Simulation summary

bare Ru(0001), Si atom (in SiH; bonded to H, and to 3 Ru of the surface) of reacted SiH3 (split into SiH (on Ru) and 2 × H (on Ru)), coverage 0.99 per nm² by r²SCAN on r²SCAN+rVV10 geometries (remark: other products may be lower) → Bader charge on Si in the ground state 1.24 e, final-state Bader charge of Si, including the core-hole charge 0.18 e, extra electrons in the adsorbate's Bader volumes with the core hole relative to the ground state (overestimate of charge transfer) 1.72
BH2OC(CH3)(CHC(CH3)(O)) adsorbate on Rh(111) by RPBE//rev-vdW-DF2 (remark: the same calculation in rev-vdW-DF2 missed its lab check; some starts fell apart, so it may be short-lived) → surface binding energy of the adsorbate, E_b (negative if bound) 0.30 eV, reaction energy of formation from gaseous BH3, H2O, CH4 and H2 4.94 eV
reaction Co(CH3CH(CH3)NCHCNCH(CH3)CH3)(iPr-dad)* → Co(iPr-dad)* + CH3CH(CH3)NCHCNCH(CH3)CH3* on Co/Si-terminated CoSi(100), iPr-dad: 1,4-diisopropyl-1,4-diazabutadiene by RPBE//rev-vdW-DF2 (remark: the saddle has no imaginary mode on a rigid slab; close to its periodic image, so may depend on the cell's size; the barrier may be too low, as DFT didn't follow the whole path) → activation barrier relative to the adsorbed reactant 0.99 eV
Ge-I, carbon interstitial defect (C_i), lowest-energy configuration for each charge state by DD-r²SCAN (remark: the spin is unsure) → (0/+) defect level above the top of the valence band 0.26 eV, pressure coefficient of the (+1/0) charge transition level with respect to the valence band edge -10 meV/GPa, d[E_C − ε(+1/0)]/dP 59 meV/GPa
gaseous Ta(NH2)2⁻, triplet, anion of: diamidotantalum by ωB97M-V//ωB97X-D3(BJ) (remark: the singlet is spin-contaminated, so the true gap is probably about twice this) → singlet–triplet electronic energy gap (E_S − E_T) 0.33 eV
pair of neutral Ru and Pt atoms in vacuum, projectile: Pt, target: Ru at rest, energy: lab frame, scattering: classical, potential: repulsive part, state: lowest found by scalar-relativistic r²SCAN (remark: not checked against measurements) → nuclear stopping cross-section ε_n at an incident energy of 293 eV 655 eV Å², nuclear stopping cross-section ε_n at an incident energy of 879 eV 1330 eV Å², nuclear stopping cross-section ε_n at an incident energy of 2930 eV 2660 eV Å², nuclear stopping cross-section ε_n at an incident energy of 8791 eV 4510 eV Å²
HfO2 in the tetragonal P42/nmc structure with Al replacing 6.25% of the cations, charge-balanced by vacancies on 1.56% of the O sites, Hf30Al2O63 SQS supercell, one configuration, matched to the polar phase's (111) plane at +1% biaxial strain, own lowest-energy orientation by DFT-LDA (remark: not checked against measurements; the tetragonal cell is distorted, and is tetragonal only on average) → smallest pseudocubic lattice constant 5.009 Å, intermediate pseudocubic lattice constant 5.018 Å, longest pseudocubic lattice parameter 5.154 Å
α-cristobalite SiO2(101) slab terminated by 4.9 single Si–OH groups per nm² of surface, etch step (*O)SiF3 + CHF3(g) → *OCHF2 + SiF4(g) (CHF3 breaking the last Si-O back bond; once the site has reacted with 2 HF), 1.63 nm² supercell by rev-vdW-DF2//r²SCAN+rVV10 (remark: r2SCAN+rVV10 missed its lab check on barriers) → energy barrier from the adsorbed reactants to the transition state 2.51 eV, barrier height relative to the separated reactants 2.19 eV, reverse barrier from the adsorbed products 2.63 eV, overall energy barrier (largest increase from any state to a subsequent one, including desorption) 2.51 eV
tetragonal TiAl3 in No. 139, nickel at the aluminum position (NiAl), most stable of the symmetry-inequivalent sites, chemical-potential limits from the pure elements or the onset of spontaneous vacancies, other compounds neglected by optB86b-vdW on r²SCAN geometries (remark: not checked against measurements) → solution energy of Ni under Ti-rich conditions, relative to bulk Ni -0.07 eV, solution energy of Ni under Al-rich conditions, relative to bulk Ni 0.46 eV
rocksalt MgO, hydrogen interstitial defect (H_i), N_defect = 1e20 cm^-3, charge state +1, free-carrier scattering omitted by r²SCAN + T-matrix and Boltzmann transport (remark: this method missed its lab check on dopants that give free carriers; the defect's scattering is probably a little low) → average phonon-defect scattering rate at 2 THz due to force-constant changes only 1.4 ns⁻¹, average phonon-defect scattering rate at 3 THz due to force-constant changes only 8.4 ns⁻¹, average phonon-defect scattering rate at 4 THz due to force-constant changes only 32 ns⁻¹, average phonon-defect scattering rate at 6 THz due to force-constant changes only 120 ns⁻¹, average phonon-defect scattering rate at 8 THz due to force-constant changes only 89 ns⁻¹, average phonon-defect scattering rate at 12 THz due to force-constant changes only 120 ns⁻¹
the reaction C2H2* + O* → CHC* + OH* on Mo(110) by harmonic transition-state theory on rev-vdW-DF2 (remark: this method missed its lab check on barriers) → log10 of the site-normalized forward rate constant in s⁻¹ at unit coverages, 200 °C -4.1, log10 of the site-normalized forward rate constant in s⁻¹ at unit coverages, 300 °C -1.1, log10 of the site-normalized forward rate constant in s⁻¹ at unit coverages, 400 °C 1.1, base-10 logarithm of the per-site reverse rate constant in s⁻¹ at 300 °C and unit coverages 8.3
wurtzite GaN in No. 186, vacancy–manganese defect pair (VGa–MnGa), net spin moment: 4 μB for charge +1, 5 μB for charge 0 by r2SCAN meta-GGA (remark: the spin is unsure; a lower electronic state was found; such energies were too low in their lab check) → vertical optical emission energy, conduction band to defect, charge +1 before capture 0.72 eV, vertical photoionization energy for electron emission from charge state 0 1.99 eV, vertical photoluminescence energy for hole capture at charge 0 0.38 eV, vertical optical ionization energy, hole to the valence band, initial charge state +1 1.64 eV
monoclinic HfO2 in No. 14, nitrogen interstitial defect (N_i), spin state with total moment 0 μB for defect charge +1 and 1 μB for defect charge 0, metastable form of the defect at charge 0 by HSE06 hybrid DFT (remark: depends on the cell's size) → generalized coordinate change ΔQ, charge states +1/0 2.14 amu^½ Å, largest shift in atomic position between the relaxed +1 and 0 charge states 0.19 Å
gas-phase reaction Ir(Me-amd)(cod) → Ir(cod) + Me-amd, Me-amd: N,N'-dimethylacetamidinato, cod: 1,5-cyclooctadiene by CCSD(T)//PBE0-D3(BJ) (remark: not checked against measurements; the program warned about an electronic state) → DH_298 (bond dissociation enthalpy) 487.7 kJ/mol
a-HfSiO4, reaction Hf-O + NH3 → Hf-NH2 + H-O of one molecule with one Hf-O bond, scission of a representative 2.16 Å bond, with 7 O around the attacked hafnium and 3 Hf around the leaving oxygen, whose other bonds lie 90° and 147° from it by r²SCAN on r²SCAN+rVV10 geometries (remark: not checked against measurements; a learned potential made the glass; other bonds change too; the search is unsure in glasses with a metal) → E(pre-reaction complex) − E(empty glass) − E(free molecule) -0.61 eV
the reaction Pt(MeCp)(CH3)2* → Pt(CH3)2* + (MeCp)* on Pt(111) by harmonic transition-state theory on r²SCAN+rVV10//rev-vdW-DF2 (remark: the same calculation in rev-vdW-DF2 missed its lab check on barriers) → log10(k_f/s⁻¹) at 200 °C 9.3, log10(k_f/s⁻¹) at 300 °C 10.1, log10(k_f/s⁻¹) at 400 °C 10.7, base-10 logarithm of the per-site reverse rate constant in s⁻¹ at 300 °C and unit coverages 4.9